PBEsol on HSE06 geometries run on monoclinic HfO2 [P2_1/c], carbon–lanthanum defect pair (C_O–La_Hf), charge +2, spin 1/2, on the O site with 3 Hf at a mean 2.08 Å, about C1 symmetry, nucleus: O with 1 C at 1.40 Å and 3 Hf at 2.22 to 2.39 Å, 1.4 Å from the atom with the most spin finished: isotropic hyperfine parameter a for ¹⁷O = -9.71 MHz, A_dip(¹⁷O) (A∥ = A_iso + 2A_dip) = -18.0 MHz, ¹⁷O quadrupolar coupling constant CQ = -6.27 MHz, net unpaired spin inside the atomic Voronoi polyhedron = 0.107 electrons